Simulation summary

We ran RPA, on RPBE's structures on a (001)-oriented surface of tetragonal SrCaSb [#139] and found that its RPA adsorption energy of CO is -0.16 eV.